Calculated properties

Within HSE06+D3(BJ), Zr2S3Se [C2/m] (remark: doubtful) is found to have an electron band mass of 0.39 mₑ.
Within mTASK, Zn2BeMgS4 [R3m] (remark: doubtful) is found to have an electron band mass of 0.30 mₑ.
Within SG4, Zn5HgMg2S8 [P3m1] is found to have an electron band mass of 0.19 mₑ.
MnSbO2I [P21/m] was studied in DFT (LDA) (remark: not the ground state), where its electron band mass equals 0.86 mₑ.
Within DFT-r2SCAN, Zn2Mg2STeSe2 [Pmm2] is found to have an electron band mass of 0.18 mₑ.
Within DFT (LDA), SnInAsSe [P3m1] (remark: doubtful: the gap is so narrow that the bands may be inverted) is found to have an electron band mass of 0.29 mₑ.
Li3FrS2 [P-3m1] was studied in SCAN+rVV10, where its electron band mass equals 0.39 mₑ.
GaNaFr2F6 [Fm-3m] was studied in DFT-PBEsol, where its electron band mass equals 0.42 mₑ.